FeCl4 (I-42m) was studied in HSE06+D3(BJ), where its calculated E_g equals 0.00 eV.